According to DFT (PBEsol), InPtCe (P$\bar{6}$2m) has a density of electronic states g(E) within roughly 0.2 eV on either side of the Fermi level of 2.311 states/eV per atom.

According to EAM (force field), the (010) surface plane of Ni$_{2}$Pt$_{3}$Co (Cmmm) (5.7 Å thick film) has a surface formation energy of 2.5 J m⁻².

According to HISS, a $\mathrm{Mo_{Nb}}$ center in NbSc$_{2}$LiO$_{6}$ (R3) (1 out of 4) has a calculated energy gap between occupied and unoccupied states of 2.764 eV and a net μ$_{spin}$ per cell of 1 μ_B.

According to hybrid DFT (HSE06), a $\mathrm{C_{N}}$ center (next to 3 Mg, 1 Ti and 2 Zr) in TiZrMg$_{2}$N$_{4}$ (P2/m) (1 out of 16) has a calculated largest spacing between adjacent energy levels near the Fermi level of 1.312 eV and a calculated energy gap between occupied and unoccupied states of 0.000 eV.

According to PET-OMat-S+D3(BJ) (machine-learned potential), the (100) surface plane of ordered Hg$_{0.4}$Zn$_{0.6}$S (Imm2) (7.8 Å thick film) has a surface formation energy of 0.5 J m⁻².

At the SOGGA11 level, ordered ScP$_{0.5}$Sb$_{0.5}$ (C2/m) shows a volume of 23 A^3/atom.

At the DFT (PBEsol) level, a $\mathrm{Ca_{Cd}}$ center in chalcopyrite CdGeAs$_{2}$ (1 out of 10) shows a substitutional energy of -1.1 eV.

According to hybrid DFT (HSE06), a neutral $\mathrm{v_{Al}}$ center in Al$_{2}$InNP$_{2}$ (Imm2) (30-atom host supercell) has a calculated largest spacing between adjacent energy levels near the Fermi level of 0.553 eV, a calculated energy gap between occupied and unoccupied states of 0.553 eV, a net μ$_{spin}$ per cell of 1 μ_B and a largest on-site spin moment of 0.395 μ_B.

At the rMS-RPBEl level, a 2D sheet of Mo$_{2}$TiS$_{3}$Se$_{3}$ (Cm) (thickness of 2 layers) shows a calculated minimum vertical band gap of 0.458 eV.

According to DFT (r2SCAN), the (100) surface plane of Al$_{3}$PAs$_{2}$ (I$\bar{4}$m2) (6.0 Å thick film) has a calculated minimum vertical band gap of 0.790 eV.

At the DFT (r2SCAN) level, Pt$_{4}$AlMg$_{7}$ (C2/m) (near configuration) (remark: doubtful) shows a pair interaction energy E$_{int}$ (negative values indicate attraction) of -0.094 eV.

At the SevenNet-l3i5 (machine-learned potential) level, a $\mathrm{Hf_{Ta}}$ center in Co$_{7}$Ta (Fm$\bar{3}$m) (1 out of 4) shows a substitutional energy of -0.1 eV.

At the DFT (LDA) level, In8GaSn6 (R-3) shows a calculated energy band gap of 0.0 eV.

According to WC, the (11$\bar{2}$0) surface plane of TlBa$_{2}$PCl$_{2}$ (P$\bar{6}$m2) (8.9 Å thick film) has a calculated energy band gap of 0.5 eV.

At the mBEEF level, α-V$_{2}$Zn$_{3}$O$_{8}$ (remark: doubtful: it includes the strain energy of another functional's geometry) shows a heat of formation of -2.1 eV atom⁻¹.

According to hybrid DFT (HSE06), AuCu3-type Al$_{3}$U (remark: not the ground state) has a density of electronic states g(E) within roughly 0.4 eV on either side of the Fermi level of 0.395 states/eV per atom, a DOS spin polarization near E$_{F}$ of 14.19 % and a largest on-site spin moment of 2.437 μ_B.

At the hybrid DFT (HSE06) level, the (001) surface plane of PdPb$_{2}$Cl$_{6}$ (P2$_{1}$/c) (12.1 Å thick film) shows a calculated energy band gap of 3.1 eV.

At the hybrid DFT (HSE06) level, the (001) surface plane of BaSe$_{3}$ (Cmcm) (5.8 Å thick film) shows a surface formation energy of 0.2 J m⁻².

At the DFT (PBEsol) level, a neutral $\mathrm{v_{Zr}}$ center in CoZr$_{3}$Hf$_{3}$Sb$_{2}$ (P$\bar{6}$2m) (27-atom host supercell) shows a density of electronic states g(E) within roughly 0.4 eV on either side of the Fermi level of 0.927 states/eV per atom.

According to DFT (PBEsol), Ga$_{7}$Ni$_{5}$Sc (Imm2) has a heat of formation of -0.5 eV atom⁻¹.

According to HSEsol, the (010) surface plane of RuTi$_{3}$ (Immm) (6.7 Å thick film) has a density of electronic states g(E) within roughly 0.2 eV on either side of the Fermi level of 0.839 states/eV per atom.

According to DFT (PBEsol), AgBa$_{2}$O$_{3}$ (Immm) has a heat of formation of -1.9 eV atom⁻¹.

According to PET-OMat-S (machine-learned potential), a neutral $\mathrm{P_{Al}}$ center (next to 1 As and 3 P) in Al$_{3}$Ga$_{3}$P$_{4}$As$_{2}$ (Cm) (36-atom simulation cell, with respect to the elemental phases) has a defect formation enthalpy ΔH$_{f}$ of 2.8 eV.

According to PET-OMat-S (machine-learned potential), the (100) surface plane of SnLaMg (I4/mmm) (4.5 Å thick film) has a surface formation energy of 0.9 J m⁻².

At the HISS level, the (10$\bar{1}$0) surface plane of Al$_{3}$ZnCa$_{3}$Ge$_{2}$ (P$\bar{6}$2m) (6.0 Å thick film) shows a density of electronic states g(E) within roughly 0.2 eV on either side of the Fermi level of 0.612 states/eV per atom.

At the DFT (PBEsol) level, Ti substituting for Bi in Li2AgBiCl6 (R3) (1 in 4) shows a net μ$_{spin}$ per cell of 1 μ_B and a largest on-site spin moment of 0.832 μ_B.

At the DFT (PBEsol) level, the (010) surface of Cd2ZnSeTe2 (Cm) (4.4 Å film) shows a valence band maximum below the vacuum level of 5.5 eV.

According to hybrid DFT (HSE06), Ge3Si4C3 (Cm) (remark: doubtful: it includes the strain energy of another functional's geometry) has a heat of formation of 0.3 eV atom⁻¹.

At the PET-OMAD-S (machine-learned potential) level, the (001) surface plane of HgTlLiTe$_{2}$ (C2/m) (9.1 Å thick film) shows a surface formation energy of 0.1 J m⁻².

According to r²SCAN+SOC, a neutral $\mathrm{Au_{Zn}}$ center (site 3 of 4) in Zn$_{8}$AuMg$_{3}$ (Cm) (36-atom host supercell) has a density of electronic states g(E) within roughly 0.4 eV on either side of the Fermi level of 0.225 states/eV per atom.

At the hybrid DFT (HSE06) level, the (11$\bar{2}$0) surface plane of Al$_{3}$Cu$_{3}$Ir$_{2}$ (P3m1) (10.4 Å thick film) shows a calculated energy band gap of 0.0 eV.

According to r²SCAN+rVV10, CoRhNb$_{2}$ (P4/mmm) has a volume of 15 A^3/atom.